We ran binary-encounter-Bethe (BEB) theory on G0W0 levels//ωB97X-D3(BJ) on gaseous ZnMeBr (name: bromo(methyl)zinc) (remark: not checked against measurements) and found that its total electron-impact ionization cross section at 100 eV is 10.1 Å², its total electron-impact ionization cross section at 200 eV is 8.20 Å², its total electron-impact ionization cross section at 500 eV is 5.07 Å² and its total electron-impact ionization cross section at 1000 eV is 3.19 Å².
We ran binary-encounter-Bethe (BEB) theory on G0W0 levels//ωB97X-D3(BJ) on gaseous PdF2 (name: palladium difluoride) (remark: not checked against measurements; a ground state's spin is unsure) and found that its total electron-impact ionization cross section at 100 eV is 7.77 Å², its total electron-impact ionization cross section at 200 eV is 6.98 Å², its total electron-impact ionization cross section at 500 eV is 4.56 Å² and its total electron-impact ionization cross section at 1000 eV is 2.89 Å².
When gaseous LaCl3(NMe3) (name: trichloro(trimethylamine)lanthanum) is calculated with binary-encounter-Bethe (BEB) theory on Hartree-Fock orbitals with an ωB97M-V threshold (remark: not checked against measurements), the total electron-impact ionization cross section at 100 eV is 23.1 Å², the total electron-impact ionization cross section at 200 eV is 18.2 Å², the total electron-impact ionization cross section at 500 eV is 10.5 Å² and the total electron-impact ionization cross section at 1000 eV is 6.36 Å².
We ran binary-encounter-Bethe (BEB) theory on G0W0 levels//ωB97X-D3(BJ) on gaseous W(vinyl)Cl5 (name: pentachloro(vinyl)tungsten) (remark: not checked against measurements) and found that its total electron-impact ionization cross section at 100 eV is 26.5 Å², its total electron-impact ionization cross section at 200 eV is 20.4 Å², its total electron-impact ionization cross section at 500 eV is 11.7 Å² and its total electron-impact ionization cross section at 1000 eV is 7.04 Å².
When gaseous GeF2Br2 (name: dibromodifluorogermane) is calculated with binary-encounter-Bethe (BEB) theory on G0W0 levels//ωB97X-D3(BJ) (remark: not checked against measurements), the total electron-impact ionization cross section at 100 eV is 12.1 Å², the total electron-impact ionization cross section at 200 eV is 9.74 Å², the total electron-impact ionization cross section at 500 eV is 5.82 Å² and the total electron-impact ionization cross section at 1000 eV is 3.55 Å².
We ran binary-encounter-Bethe (BEB) theory on G0W0 levels//ωB97X-D3(BJ) on gaseous MoO2Cl(OtBu) (name: (tert-butoxo)chlorodioxomolybdenum) (remark: not checked against measurements) and found that its total electron-impact ionization cross section at 100 eV is 22.8 Å², its total electron-impact ionization cross section at 200 eV is 18.7 Å², its total electron-impact ionization cross section at 500 eV is 11.2 Å² and its total electron-impact ionization cross section at 1000 eV is 6.87 Å².
When gaseous BCl2(hfac) (name: dichloro(hexafluoroacetylacetonato)borane) is calculated with binary-encounter-Bethe (BEB) theory on G0W0 levels//ωB97X-D3(BJ) (remark: not checked against measurements), the total electron-impact ionization cross section at 100 eV is 25.0 Å², the total electron-impact ionization cross section at 200 eV is 21.6 Å², the total electron-impact ionization cross section at 500 eV is 13.7 Å² and the total electron-impact ionization cross section at 1000 eV is 8.54 Å².
We ran binary-encounter-Bethe (BEB) theory on G0W0 levels//ωB97X-D3(BJ) on gaseous SnH3Br (name: bromotrihydridotin) (remark: not checked against measurements) and found that its total electron-impact ionization cross section at 100 eV is 8.84 Å², its total electron-impact ionization cross section at 200 eV is 6.43 Å², its total electron-impact ionization cross section at 500 eV is 3.53 Å² and its total electron-impact ionization cross section at 1000 eV is 2.08 Å².
When gaseous PF2Cl (name: chlorodifluorophosphine) is calculated with binary-encounter-Bethe (BEB) theory on G0W0 levels//ωB97X-D3(BJ) (remark: not checked against measurements), the total electron-impact ionization cross section at 100 eV is 8.11 Å², the total electron-impact ionization cross section at 200 eV is 6.82 Å², the total electron-impact ionization cross section at 500 eV is 4.21 Å² and the total electron-impact ionization cross section at 1000 eV is 2.60 Å².
We ran binary-encounter-Bethe (BEB) theory on G0W0 levels//ωB97X-D3(BJ) on gaseous GaFBr2 (name: dibromofluorogallium) (remark: not checked against measurements) and found that its total electron-impact ionization cross section at 100 eV is 11.1 Å², its total electron-impact ionization cross section at 200 eV is 9.03 Å², its total electron-impact ionization cross section at 500 eV is 5.57 Å² and its total electron-impact ionization cross section at 1000 eV is 3.48 Å².
When gaseous SnCl3(O2CH) (name: trichloro(formato)tin) is calculated with binary-encounter-Bethe (BEB) theory on G0W0 levels//ωB97X-D3(BJ) (remark: not checked against measurements), the total electron-impact ionization cross section at 100 eV is 17.3 Å², the total electron-impact ionization cross section at 200 eV is 13.8 Å², the total electron-impact ionization cross section at 500 eV is 8.08 Å² and the total electron-impact ionization cross section at 1000 eV is 4.89 Å².
When gaseous MgI2 (name: magnesium diiodide) is calculated with binary-encounter-Bethe (BEB) theory on G0W0 levels//ωB97X-D3(BJ) (remark: not checked against measurements), the total electron-impact ionization cross section at 100 eV is 12.1 Å², the total electron-impact ionization cross section at 200 eV is 8.59 Å², the total electron-impact ionization cross section at 500 eV is 4.61 Å² and the total electron-impact ionization cross section at 1000 eV is 2.70 Å².
We ran binary-encounter-Bethe (BEB) theory on G0W0 levels//ωB97X-D3(BJ) on gaseous GeCl3(OMe) (name: trichloro(methoxy)germane) (remark: not checked against measurements) and found that its total electron-impact ionization cross section at 100 eV is 16.7 Å², its total electron-impact ionization cross section at 200 eV is 13.1 Å², its total electron-impact ionization cross section at 500 eV is 7.59 Å² and its total electron-impact ionization cross section at 1000 eV is 4.57 Å².
When gaseous GeMe3(OAc) (name: (acetato)trimethylgermane) is calculated with binary-encounter-Bethe (BEB) theory on G0W0 levels//ωB97X-D3(BJ) (remark: not checked against measurements), the total electron-impact ionization cross section at 100 eV is 20.4 Å², the total electron-impact ionization cross section at 200 eV is 16.3 Å², the total electron-impact ionization cross section at 500 eV is 9.65 Å² and the total electron-impact ionization cross section at 1000 eV is 5.86 Å².
We ran binary-encounter-Bethe (BEB) theory on G0W0 levels//ωB97X-D3(BJ) on gaseous ClNO (name: nitrosyl chloride) (remark: not checked against measurements) and found that its total electron-impact ionization cross section at 100 eV is 6.44 Å², its total electron-impact ionization cross section at 200 eV is 5.25 Å², its total electron-impact ionization cross section at 500 eV is 3.15 Å² and its total electron-impact ionization cross section at 1000 eV is 1.93 Å².
When gaseous HfH3(SH) (name: trihydrido(sulfanyl)hafnium) is calculated with binary-encounter-Bethe (BEB) theory on G0W0 levels//ωB97X-D3(BJ) (remark: not checked against measurements), the total electron-impact ionization cross section at 100 eV is 9.69 Å², the total electron-impact ionization cross section at 200 eV is 7.27 Å², the total electron-impact ionization cross section at 500 eV is 4.10 Å² and the total electron-impact ionization cross section at 1000 eV is 2.45 Å².